Computed values

- first transition state in aqueous cleavage of the Si-C bond of Si(CH$_{3}$)(OH)$_{2}$-CH$_{3}$ (cluster model of a low-k organosilicate) by HF, 3 further explicit waters, etchant at 1 mol/L, dissociative path; at this point: Si-C breaks and 3 H transfers: B3LYP-D4/C-PCM Si-C bond distance (bond to the leaving group) 2.047 Å, imaginary frequency (absolute value) 574 cm^-1
- Ga-Zn-O in the amorphous phase (Ga:Zn at. ratio 2:1), Ga atom (neighbours O at 1.87, 1.88, 1.99 and 2.00 Å; H at 1.63 Å; nearest metal Ga at 2.89 Å; 1.63 Å from the defect) at an O vacancy holding one H (charge -1; as H on metal; the missing O was bonded to 2 Ga and 1 Zn; nearest metals Zn at 1.8 Å, Ga at 1.8 Å, Ga at 2.4 Å, Ga at 3.0 Å and Ga at 3.2 Å): LAK on r2SCAN geometries (remark: such values missed their lab check; a learned potential made the glass; it may ionize in a larger cell; metals trap two of the electrons) ⁷¹Ga quadrupolar coupling constant C_Q -7.8 MHz, EFG asymmetry parameter η 0.40
- rutile GeO$_{2}$ (P4$_{2}$/mnm, #136), oxygen-site vacancy (V$_{\mathrm{O}}$), total magnetic moment 1 μB for q = +1 and 0 μB for q = 0: DD-r2SCAN (remark: one charge is never the lowest (negative U)) (+/0) CTL above the VBM 3.25 eV, (+/0) CTL below the CBM 1.75 eV
- rhombohedral LaAlO$_{3}$ (R-3c, #167), aluminum-site rhenium (Re$_{\mathrm{Al}}$): DD-RSH-CAM nearest-neighbour distance d$_{NN}$ of Re (neighbour: O), charge +1 1.98 Å, displacement of Re from the lattice site in charge state +1 0.00 Å, nearest-neighbour distance d$_{NN}$ of Re (neighbour: O), charge 0 2.02 Å, displacement of Re from the lattice site in charge state 0 0.00 Å, nearest-neighbour distance d$_{NN}$ of Re (neighbour: O), charge -1 2.06 Å, displacement of Re from the lattice site in charge state -1 0.00 Å
- reaction AlCpI* → Al(Cp)* + I* on Al-terminated D023-ZrAl3(110): harmonic transition-state theory on r2SCAN+rVV10//rev-vdW-DF2 (remark: the same calculation in rev-vdW-DF2 missed its lab check on barriers) log10(k$_{1}$/s⁻¹), forward step, T = 200 °C 12.2, log10(k$_{1}$/s⁻¹), forward step, T = 300 °C 12.3, log10(k$_{1}$/s⁻¹), forward step, T = 400 °C 12.3, common logarithm of the rate constant of the back reaction in s⁻¹ per site, at 300 °C and unit coverages 10.3
- ABC-type thermal Ru ALD on Ru(10-11) (A = Ru(C$_{6}$H$_{6}$)(chd), B = O$_{3}$, C = H$_{2}$), doses: 10 Pa for 2 s then 100 Pa for 10 s then 100 Pa for 10 s, with 5 s purges, chd: 1,3-cyclohexadiene: a mean-field microkinetic model on r2SCAN+rVV10//rev-vdW-DF2 (worse than guessing on published processes) (remark: this model missed its lab check; the model has no sink for the precursor's carbon, so any that stays limits growth; saturation is unsure, as dense layers rebuild the surface; self-limited growth; growth that counts as self-limited may still rise with the dose) net areal density of Ru atoms added per cycle at 200 °C 4.5 atoms/nm², net areal density of Ru atoms added per cycle at 400 °C 2.0 atoms/nm²
- yttrium and molybdenum co-doped HfO$_{2}$, monoclinic P21/c polymorph, 6.25% and 3.12% of cation sites respectively, 0 GPa, Hf$_{29}$Y$_{2}$MoO$_{64}$ quasirandom supercell, single configuration: r2SCAN (remark: not checked against measurements) tr(ε$_{∞}$)/3 4.64
- single Ni adatom at a close-packed step of fcc Co(100): RPBE (remark: the same calculation in r2SCAN+rVV10 missed its lab check on metal adatoms) adatom adsorption energy at the lower step edge, referenced to the isolated atom (negative if bound) -3.970 eV
- N interstitial near the SiO$_{2}$/Si$_{3}$N$_{4}$ interface, a-SiO$_{2}$, distance to interface 1 = 5.6 Å, q = 0: bonds to 1 O + 1 Si, q = -1: bonds to 1 O + 2 Si: HSE06 (remark: one site in one model) total spin moment in charge state 0 1 μB, minimum bond length at the N atom (N–O bond), charge state 0 1.352 Å, partial charge of the nitrogen atom from intrinsic atomic orbitals, charge state 0 -0.42 e, highest Hirshfeld atomic spin density, on N, q = 0 0.64 μB
- InGaZnO$_{4}$ with an amorphous structure, metal atom (of those within 4 Å) whose 1s level changes most at interstitial H (charge +1): LAK on r2SCAN geometries (remark: such values missed their lab check; a learned potential made the glass; some sites aren't minima in HSE06; some sites include a lasting rearrangement of the glass) magnitude of the ⁶⁷Zn quadrupole coupling constant C_Q, averaged over 27 sites where the metal is Zn 24.3 MHz, min abs(C_Q) of ⁶⁷Zn over 27 sites where the atom is Zn 8.9 MHz, largest absolute ⁶⁷Zn quadrupole coupling constant C_Q among 27 sites occupied by Zn 52.3 MHz, 1σ scatter of absolute ⁶⁷Zn C_Q values over 27 sites occupied by Zn 9.7 MHz, mean abs(C_Q) of ⁶⁷Zn over 9 sites coordinated by 5 O 16.1 MHz
- C on O's site with added H near the interface of amorphous Al2O3 on amorphous InGa3Zn2O8, 1.8 Å into the amorphous InGa3Zn2O8 from interface 1: HSE06 (remark: one site in one model; the passivant doesn't stay bonded at the defect) total spin moment in charge state +5 0.00 μB
- amorphous SiO2 with 4.1 OH per nm², band of the O-H stretch of hydrogen-bonded OH bonded to Si (the lower in wavenumber of 2 such; one mode per cell) at the reacting site before the step O-H* + SiMe3(NC4H8) → O-SiMe2(NC4H8)* + CH4, 1.5 nm² cell: PBEsol (remark: such values missed their lab check in r2SCAN+rVV10; one small patch, and a learned potential made the glass) harmonic frequency ω 3269 cm^-1
- Ni$_{3}$Si (Pm-3m, #221), diffusion of interstitial palladium: r2SCAN net atomic charge of Pd from Bader analysis, lowest-energy state -0.41 e, m_Pd, lowest-energy state 0.01 μB, ΔV$_{rel}$ (ground state) 23.6 Å^3, shortest Pd-Ni distance in the lowest-energy state 2.54 Å, shortest Pd-Si distance in the lowest-energy state 2.55 Å
- WN (Pm-3m, #221), bromine trapped by the nitrogen vacancy, Br with 4 W and 8 N neighbors: r2SCAN lowest of the three local vibrational mode energies of Br (host atoms fixed) 10 meV, second-lowest of the three local vibrational mode energies of Br (host atoms fixed) 42 meV, highest vibrational mode energy ħω of Br (host atoms fixed) 42 meV
- clean Si(111) 2×2 adatom reconstruction, band of the antisymmetric Si-H stretch of SiH2 bonded to Cl and Si (one mode per cell) at the reacting site after the step SiH2Cl2(g) → SiH2Cl* + Cl* (at an adatom and the nearest rest atom (bare Si and bare Si)), in-plane cell area of 1.5 nm²: r2SCAN+rVV10 (remark: not checked against measurements; the product may have lower forms) integrated IR absorption intensity per cell, polarised along the surface normal 0.0 km/mol
- t-phase ZrO$_{2}$ (P42/nmc) doped with 6.25% La (cation-site basis) and 3.12% Cl (anion-site basis), 0 GPa, Zr$_{30}$La$_{2}$O$_{62}$Cl$_{2}$ quasirandom supercell, single configuration: PBEsol (remark: the same calculation in r2SCAN+rVV10 missed its lab check; the tetragonal cell is distorted, and is tetragonal only on average) energy relative to the polar orthorhombic Pca2_1 phase 12.8 meV per formula unit
- freestanding Ga$_{2}$O$_{3}$ membrane with (010) faces and 10 cation layers, taken from the β polymorph (C2/m), indexing cell: 12.2 × 3.0 × 5.8 Å, in-plane lattice: relaxed, reference area: as cut, surfaces: bare: LDA on r2SCAN+rVV10 geometries (remark: not checked against measurements) surface energy (mean of both faces) 1.56 J/m2, E − E$_{bulk}$ (β, C2/m) 337.2 meV per cation, magnitude of the vacuum-level offset between the two faces 0.00 eV
- the reaction SiH2I2* → SiH2I* + I* on Si-terminated Mo5Si3(110): RPBE//rev-vdW-DF2 (remark: not checked against measurements) energy change of the surface reaction, each species adsorbed on its own -1.18 eV
- reaction Rh(EtCp)(chd)* + O* → Rh(cyclo[C(CHCH3)CHCHCHCH])(chd)* + OH* on Rh(100), chd: 1,3-cyclohexadiene: rev-vdW-DF2 (remark: this method puts whole depositions too far uphill; a bond is so stretched that an adsorbate may be little more than its pieces; an adsorbate's ring lies on the surface, and has nearly left its metal) energy change of the surface reaction, each species adsorbed on its own -3.20 eV
- rocksalt AlN co-doped with 2.08% Ti on the cation sublattice and 2.08% C on the anion sublattice, 0 GPa, Al$_{47}$TiCN$_{47}$ quasirandom supercell, single configuration: HSE06 on r2SCAN+rVV10 geometries (remark: the same calculation in r2SCAN+rVV10 missed its lab check) total energy relative to the wurtzite structure 282.0 meV per formula unit
- clean AlN(10-10), surface Al atom (bonded to 3 N, and to Cl of the adsorbate; level with the adsorbate-free surface's top heavy atom) beside reacted SiHCl3 (split into Cl2HSi (on Al and N) and Cl (on Al)), areal coverage of 1.08 per square nanometer: PBEsol ΔSCF on r2SCAN+rVV10 geometries (remark: its lab check passed, but had no case like this; its calibration, in a metal, may not carry over; other products may be lower) E$_{B}$(Al 2p3/2) (adsorbate-free surface E$_{vac}$ = 0, calibrated to one experimental line) 78.64 eV
- amorphous In-Zn oxide (In:Zn = 2:1), In atom (bonded to 4 O; to 5 O without the defect; 2.37 Å from the defect) at an O vacancy (charge +2; the missing O was bonded to 4 In and 1 Zn; nearest metals Zn at 2.3 Å, In at 2.4 Å, In at 2.4 Å, In at 2.5 Å and In at 2.8 Å): r2SCAN (remark: not checked against measurements; a learned potential made the glass; includes a lasting rearrangement of the glass; without the cell's charged background, about 0.2 eV higher per unit of positive charge; with the core hole its sign may differ) ΔE$_{B}$(In 1s, initial state) with respect to the pristine-film In average 0.27 eV, initial-state indium 1s core-electron binding energy minus that of the same atom without the defect 0.16 eV
- SiH3(NMe2) adsorbed on β-Si3N4(0001) with 6.0 Cl and 6.0 NH per nm², adsorbed as the whole molecule, 0.67 per square nanometre: r2SCAN+rVV10 shortest nonbonded H···Cl distance between adsorbate H and surface Cl 2.94 Å
- a Ge dangling bond (backed by three Ge) near the interface of GeO2 on Ge(001), 0.9 Å into the Ge from interface 1, total charge 0, reaction: Ge-Cl + H2O → Ge-OH + HCl: HISS (remark: one path at one site in one model; the products have a lower arrangement; not checked against measurements) final-state energy relative to the isolated neutral passivated site and gas-phase H$_{2}$O 0.75 eV